Calculated properties

Q: What does PBEsol on rescaled r2SCAN geometries give for an interstitial Cl atom in NbB2 [P6/mmm, #191] (HCl and H2 partial pressures of 1 bar each, compound formation neglected) (remark: not checked against measurements; the real crystal is probably full of vacancies, unlike this ideal one; the small cell strains the interstitial, raising its energy)?
A: The log₁₀ solubility of Cl (Cl/host atomic ratio) at 100 °C is -167.7, the log₁₀ solubility of Cl (Cl/host atomic ratio) at 400 °C is -95.4 and the log₁₀ solubility of Cl (Cl/host atomic ratio) at 800 °C is -61.9.

Task: estimate the PBEsol on rescaled r2SCAN geometries result for an interstitial Cl atom in Ti2AlC [P6_3/mmc, #194] (HCl and H2 partial pressures of 1 bar each, compound formation neglected) (remark: not checked against measurements).
Answer: log₁₀ solubility of Cl (Cl/host atomic ratio) at 100 °C -26.3, log₁₀ solubility of Cl (Cl/host atomic ratio) at 400 °C -17.1 and log₁₀ solubility of Cl (Cl/host atomic ratio) at 800 °C -12.7

Q: What does PBEsol on rescaled r2SCAN geometries give for an interstitial Cl atom in WSi2 [I4/mmm, #139] (P_Cl2 = 1 bar, solid solution only, compounds not considered) (remark: not checked against measurements)?
A: The log₁₀ solubility of Cl (Cl/host atomic ratio) at 100 °C is -115.0, the log₁₀ solubility of Cl (Cl/host atomic ratio) at 400 °C is -65.9 and the log₁₀ solubility of Cl (Cl/host atomic ratio) at 800 °C is -43.1.

Task: estimate the r2SCAN+rVV10 on rescaled r2SCAN geometries result for an interstitial Cl atom in WC [P-6m2, #187] (Cl kicks out one C and occupies its site, HCl and H2 partial pressures of 1 bar each, neglecting compound formation) (remark: not checked against measurements; the small cell strains the interstitial, raising its energy).
Answer: log₁₀ solubility of Cl (Cl/host atomic ratio) at 100 °C -132.0, log₁₀ solubility of Cl (Cl/host atomic ratio) at 400 °C -75.4 and log₁₀ solubility of Cl (Cl/host atomic ratio) at 800 °C -49.1

Q: What does r2SCAN give for an interstitial Cl atom in TaN [P-6m2, #187] (Cl on the N site with the host atom pushed off it, p(Cl2) = 1 bar, assuming no compound formation) (remark: not checked against measurements; the small cell strains the interstitial, raising its energy)?
A: The log₁₀ solubility of Cl (Cl/host atomic ratio) at 100 °C is -128.8, the log₁₀ solubility of Cl (Cl/host atomic ratio) at 400 °C is -73.5 and the log₁₀ solubility of Cl (Cl/host atomic ratio) at 800 °C is -47.8.

Task: estimate the r2SCAN result for an interstitial Cl atom in RuO2 [P4_2/mnm, #136] (Cl on the O site with the host atom pushed off it, p(Cl2) = 1 bar, assuming no compound formation) (remark: not checked against measurements; run without spin, though r2SCAN would give the crystal moments).
Answer: log₁₀ solubility of Cl (Cl/host atomic ratio) at 100 °C -75.0, log₁₀ solubility of Cl (Cl/host atomic ratio) at 400 °C -43.6 and log₁₀ solubility of Cl (Cl/host atomic ratio) at 800 °C -29.1

Task: estimate the PBEsol on rescaled r2SCAN geometries result for an interstitial Cl atom in Pd2Si [P-62m, #189] (HCl and H2 partial pressures of 1 bar each, compound formation neglected) (remark: not checked against measurements).
Answer: log₁₀ solubility of Cl (Cl/host atomic ratio) at 100 °C -52.0, log₁₀ solubility of Cl (Cl/host atomic ratio) at 400 °C -31.1 and log₁₀ solubility of Cl (Cl/host atomic ratio) at 800 °C -21.4

Q: What does PBEsol on rescaled r2SCAN geometries give for interstitial Cl in Ti2AlN [P63/mmc] (under 1 bar of Cl2, if no compound forms) (remark: not checked against measurements)?
A: The log₁₀ solubility of Cl (Cl/host atomic ratio) at 100 °C is -30.2, the log₁₀ solubility of Cl (Cl/host atomic ratio) at 400 °C is -19.1 and the log₁₀ solubility of Cl (Cl/host atomic ratio) at 800 °C is -13.9.

Q: What does PBEsol on rescaled r2SCAN geometries give for an interstitial Cl atom in PtAl2 [Fm-3m, #225] (Cl on the Pt site with the host atom pushed off it, p(Cl2) = 1 bar, assuming no compound formation) (remark: not checked against measurements; the lowest interstitial has a host atom off its site, which may take a high barrier to reach; in the undisturbed crystal it would dissolve less, bind to vacancies much more strongly and perhaps move faster)?
A: The log₁₀ solubility of Cl (Cl/host atomic ratio) at 100 °C is -7.5, the log₁₀ solubility of Cl (Cl/host atomic ratio) at 400 °C is -5.6 and the log₁₀ solubility of Cl (Cl/host atomic ratio) at 800 °C is -4.7.

Task: estimate the PBEsol on rescaled r2SCAN geometries result for an interstitial Cl atom in MoN [Pnma, #62] (Cl on the N site with the host atom pushed off it, p(Cl2) = 1 bar, assuming no compound formation) (remark: not checked against measurements; the defect's cell may have distorted, which slightly raises its energy; the small cell strains the interstitial, raising its energy).
Answer: log₁₀ solubility of Cl (Cl/host atomic ratio) at 100 °C -84.6, log₁₀ solubility of Cl (Cl/host atomic ratio) at 400 °C -49.1 and log₁₀ solubility of Cl (Cl/host atomic ratio) at 800 °C -32.6

Q: What does r2SCAN give for an interstitial Cl atom in Ni2Si [Pnma, #62] (P_Cl2 = 1 bar, solid solution only, compounds not considered) (remark: not checked against measurements; the small cell strains the interstitial, raising its energy)?
A: The log₁₀ solubility of Cl (Cl/host atomic ratio) at 100 °C is -86.8, the log₁₀ solubility of Cl (Cl/host atomic ratio) at 400 °C is -50.4 and the log₁₀ solubility of Cl (Cl/host atomic ratio) at 800 °C is -33.5.

Q: What does RPBE on rescaled r2SCAN geometries give for an interstitial Cl atom in TaB2 [P6/mmm, #191] (P_Cl2 = 1 bar, solid solution only, compounds not considered) (remark: not checked against measurements; the real crystal is probably full of vacancies, unlike this ideal one; the small cell strains the interstitial, raising its energy)?
A: The log₁₀ solubility of Cl (Cl/host atomic ratio) at 100 °C is -155.1, the log₁₀ solubility of Cl (Cl/host atomic ratio) at 400 °C is -88.3 and the log₁₀ solubility of Cl (Cl/host atomic ratio) at 800 °C is -57.3.